When a missing Si atom near the SiO2/4H-SiC(1-100) interface (d = 1.1 Å into 4H-SiC (interface 2), bonds to 3 C + 1 O) is calculated with HISS (remark: one site in one model; a metastable level in HSE06; includes a wider rearrangement of the stack; its rebonding leaves an atom further out short of a bond; a broken-symmetry spin state; the same calculation in HSE06 missed its lab check), the (-1/-2) charge transition level above the VBM of 4H-SiC is 2.70 eV.